DFT results

## Y4Ag3Zn in P4/mmm, (110) surface plane, thickness t = 12.6 Å
vdW-DF2 results
workfunction: 3.71 eV